We ran HSE06 on the (100) surface of Cu5In (space group Cmmm) (3.8 Å film) (remark: doubtful: it includes the strain energy of another functional's geometry) and found that its E_surf is 1.16 J/m^2. When the VCo₃Ga₂ (110) surface (space group P4/mmm) (thickness t = 11.4 Å) is calculated with HSE06 (remark: doubtful: it includes the strain energy of another functional's geometry), the E_surf is 1.99 J/m^2. We ran PBEsol on the TiPd₇ (100) surface (space group I4/mmm) (thickness t = 9.7 Å) and found that its E_surf is 2.03 J/m^2. When the Hf₂Te (100) surface (space group C2/m) (thickness t = 22.6 Å) is calculated with SOGGA (remark: doubtful: it includes the strain energy of another functional's geometry), the E_surf is 0.96 J/m^2. When the (11-20) surface of RbAlSbH (space group R3m) (17.5 Å film) is calculated with LDA (remark: doubtful: it includes the strain energy of another functional's geometry), the E_surf is 0.44 J/m^2. We ran PET-OMat-S (machine-learned potential) on the ZrZn₃ (0001) surface (space group P6₃/mmc) (thickness t = 4.3 Å) and found that its E_surf is 1.24 J/m^2. We ran EAM (force field) on the Ta₂Pt (101) surface (space group I4/mmm) (thickness t = 13.7 Å) and found that its E_surf is 2.03 J/m^2. When the Hf₂PtGa₂ (100) surface (space group C2/m) (thickness t = 9.0 Å) is calculated with SevenNet-l3i5 (machine-learned potential), the E_surf is 1.45 J/m^2. We ran MACE-MPA-0 (machine-learned potential) on the Y₅S₆ (010) surface (space group C2/m) (thickness t = 5.8 Å) and found that its E_surf is 1.31 J/m^2. We ran mBEEF on the Sc₂Au₂Zn₃ (100) surface (space group C2/m) (thickness t = 13.2 Å) (remark: doubtful: it includes the strain energy of another functional's geometry) and found that its E_surf is 1.35 J/m^2. We ran PBEsol on the MgLaSn (100) surface (space group P4/nmm) (thickness t = 9.2 Å) and found that its E_surf is 1.03 J/m^2. We ran r²SCAN on the (010) surface of Pd2Sn (space group Pnma) (6.5 Å film) and found that its E_surf is 1.18 J/m^2. We ran HSE06 on the InSb₂Se (010) surface (space group P1̄) (thickness t = 20.9 Å) and found that its E_surf is 0.02 J/m^2. When the Zn₂In₃ (100) surface (space group P4/mbm) (thickness t = 14.4 Å) is calculated with vdW-DF3-opt2 (remark: doubtful: it includes the strain energy of another functional's geometry), the E_surf is 0.62 J/m^2. When the (11-20) surface of Ti4AlGeN2 (space group P-6m2) (4.5 Å film) is calculated with HSE06 (remark: doubtful: it includes the strain energy of another functional's geometry), the E_surf is 2.17 J/m^2. We ran r2SCAN+D3(BJ)-ATM on the Ga₄BNP₄ (010) surface (space group Cm) (thickness t = 7.2 Å) and found that its E_surf is 0.86 J/m^2. When the MoCr₂ (101̄0) surface (space group P6₃/mmc) (thickness t = 8.2 Å) is calculated with MACE-MPA-0 (machine-learned potential), the E_surf is 2.80 J/m^2. When the CaCl₂ (101) surface (space group P4₂/mnm) (thickness t = 6.9 Å) is calculated with HSEsol (remark: doubtful: it includes the strain energy of another functional's geometry), the E_surf is 0.31 J/m^2. When the low-temperature orthorhombic NaCN (001) surface (space group Pmmn) (thickness t = 14.6 Å) is calculated with PET-MAD-S 1.6 (machine-learned potential), the E_surf is 0.51 J/m^2. When the Ag₂SnSe₃ (010) surface (space group Cmc2₁) (thickness t = 3.7 Å) is calculated with HSE06, the E_surf is 0.20 J/m^2. When the Pb₄Se₃Te (001) surface (space group P2₁/m) (thickness t = 10.1 Å) is calculated with BLYP (remark: doubtful: it includes the strain energy of another functional's geometry), the E_surf is 0.24 J/m^2. We ran MACE-MPA-0 (machine-learned potential) on the (11-20) surface of Ca2Cu2AsSb (space group P-6m2) (8.6 Å film) and found that its E_surf is 0.86 J/m^2. When the CaNiGe (100) surface (space group P4/nmm) (thickness t = 8.3 Å) is calculated with HSE06 (remark: doubtful: it includes the strain energy of another functional's geometry), the E_surf is 0.89 J/m^2. When the Fe₂Pd₃Au (110) surface (space group P4/mmm) (thickness t = 3.9 Å) is calculated with HSE06 (remark: doubtful: it includes the strain energy of another functional's geometry), the E_surf is 1.41 J/m^2.